1. Bi substituting for Cu at the Σ9 (221)[1-10] symmetric tilt grain boundary in fcc Cu, 80-site bicrystal, 5.1 Å wide at its narrowest, GBs every 12 Å, one Bi atom per 0.39 nm² of GB, strained along the GB normal at 0 K with lateral lattice constants fixed, ε = 0 at the pristine bicrystal length, positive = tensile: RPBE normal stress at 0% strain -4.6 GPa, normal stress at 3% strain -1.1 GPa, normal stress at 6% strain 2.5 GPa, normal stress at 9% strain 5.7 GPa, normal stress at 12% strain 8.1 GPa, normal stress at 13.5% strain 8.3 GPa